Ni5PbSi (P4/mmm), fixed Ni5GeSi cell | TM | DOS within ~0.2 eV of E_F: 0.205 states/eV per atom